Compound & Space group & Theory & Remark & Result \\
\hline
Y$_{2}$Ru$_{5}$Ga$_{9}$ (102) surface & I4/mmm & DFT (r2SCAN) & - & work function 4.43 eV \\
ThFeAl$_{4}$ & Cmcm & DFT (r2SCAN) & - & bulk modulus 96 GPa \\
Sb$_{2}$Se$_{2}$S & R$\bar{3}$m & the study of doping limits (r2SCAN+rVV10, against HSE06's band edges) & - & n-type doping limit below the conduction-band bottom 0.02 eV; p-type doping limit above the valence-band top -0.42 eV; lower doping limit -0.42 eV \\
ScMoO$_{4}$ & C2/m & r2SCAN0 & - & computed least direct gap 2.96 eV; density 5.04 g/cm³ \\
ordered Mg$_{0.25}$Hg$_{0.25}$Cd$_{0.5}$S (102) surface & I$\bar{4}$2m & r2SCAN+rVV10 & - & ionization potential 6.27 eV \\
Sc$_{2}$InN & P6$_{3}$/mmc & hybrid DFT (HSE06) & - & formation energy -1.26 eV/atom \\
ZrVMo (211) surface & Imma & DFT (r2SCAN) & - & work function 3.78 eV \\
YZr$_{2}$N$_{3}$ & I4/mmm & r2SCAN+rVV10 & - & formation energy -2.00 eV/atom \\
CaMg$_{6}$Ga$_{2}$ & C2/m & DFT (r2SCAN) & - & formation energy -0.09 eV/atom \\
La$_{3}$Cu$_{3}$Bi$_{4}$ & I$\bar{4}$3d & DFT (r2SCAN) & with spin-orbit coupling & energy above competing phases 44 meV/atom \\
Ni$_{7}$Pt$_{4}$ & P$\bar{1}$ & DFT (r2SCAN) & - & density 14.30 g/cm³; energy above competing phases 31 meV/atom; cohesive energy 5.10 eV/atom; states at Fermi level 0.93 per eV per atom \\
AgHg$_{2}$InSe$_{4}$ & Cm & HSEsol & - & magnetic moment 0.00 μB/atom \\